Computed values

transition-state theory on HSE06-D3(BJ)//r2SCAN+rVV10 with a ωB97M-V cluster correction run on Si(111) with a monolayer of H (one on each outermost Si atom), etch step (*Si)3SiCl + H2O(g) → (*Si)2SiCl(OH) + *SiH (H2O breaking the Si-Si back bond), supercell cross-section 1.15 nm² (remark: r2SCAN+rVV10 missed its lab check on barriers) finished: log₁₀ of the barrier-crossing rate (s⁻¹ per free site) from the gas phase at 25 °C and 1 Torr = -30.3, log₁₀ of the barrier-crossing rate (s⁻¹ per free site) from the gas phase at 250 °C and 1 Torr = -16.4, log₁₀ of the barrier-crossing rate (s⁻¹ per free site) from the gas phase at 600 °C and 1 Torr = -8.7, log10 of the forward rate constant (s⁻¹) at 25 °C, starting from the adsorbed reactant = -24.1